Ga4AsBi3 (R3m) was studied in DFT (PBEsol), where its energy of formation equals 0.01 eV per atom.
intermetallic MnCoBi3 (Cmmm) (applied [001]–[010] shear of +5.4%) was studied in DFT (PBEsol), where its density of states within about 0.2 eV of the Fermi level equals 0.593 states/eV per atom, its spin polarisation near the Fermi level equals -6.45 %, its largest spin moment on one atom equals 3.657 μB, its energy relative to the unstrained cell equals 1.169 meV/atom and its shear stress equals 0.306 GPa.
Within MACE-MPA-0 (machine-learned potential), La2Pt4InSi3 (lanthanum platinum indium silicide) (P-4m2) (+2% (001) biaxial strain) is found to have an energy relative to the unstrained cell of 5.093 meV/atom and a mean in-plane stress, positive in tension of 2.082 GPa.
Within r2SCAN meta-GGA, calcium dioxide (Pa-3) is found to have a calculated smallest direct gap of 3.995 eV.
Within MACE-MPA-0 (machine-learned potential), intermetallic CrIr2 (C2/m) is found to have a lowest optical phonon at the zone centre (negative if imaginary) of 94.70 cm⁻¹.
ordered Ba2HgAs0.5P1.5 (P1) (P1 ordered phase, 44% dissimilar pairs) was studied in GLLB-SC, where its calculated band gap equals 0.93 eV.
Within PET-OMAD-S (machine-learned potential), intermetallic Mg4GaSn5 (P4/mmm) (uniaxial strain ε = +1% along [110]) is found to have an energy relative to the unstrained cell of 0.112 meV/atom and a uniaxial stress, positive in tension of 0.146 GPa.
Within HSE06 hybrid DFT, Mg2 Pb1 Se2 Te1 (Immm) (uniaxial strain ε = +2.25% along [001]) is found to have a longest distance from Mg to its first shell of neighbours of 3.049 Å and a mean transverse strain of -0.547 %.
Mn3Al5 (Cmmm) (-0.75% biaxial strain in the (001) plane) was studied in r2SCAN meta-GGA, where its net moment equals 0.00 μB per atom.
Within r2SCAN meta-GGA, a sheet of MoReS4 is found to have a density of states within about 0.2 eV of the Fermi level of 0.559 states/eV per atom.
Cu4 Ge1 Si1 Zr3 (P-6) was studied in DFT (PBEsol), where its energy of formation equals -0.56 eV per atom.
Within r2SCAN meta-GGA, α-PbO2 (Pbcn) (-0.8% uniaxial strain along [001]) is found to have a longest distance from O to its first shell of neighbours of 2.245 Å and a mean transverse strain of 0.252 %.
NbV2As (Cmcm) was studied in PBEsol+DMFT, where its largest lasting moment of a d shell in the paramagnet equals 0.210 μB, its largest instantaneous moment of a d shell equals 1.884 μB and its mass enhancement of the quasiparticles equals 1.274.
Ca2CoOsO6 (I4/m) was studied in BEEF-vdW, where its density of states within about 0.2 eV of the Fermi level equals 0.720 states/eV per atom, its spin polarisation near the Fermi level equals -6.76 % and its largest spin moment on one atom equals 2.515 μB.
BaSrHgP2 (barium strontium mercury phosphide) (Cmc21) was studied in SevenNet-l3i5 (machine-learned potential), where its bulk modulus equals 39 GPa.
Bi3 La6 P1 Te2 (C2/m) was studied in HSE12, where its volume equals 34.0 Å³ per atom.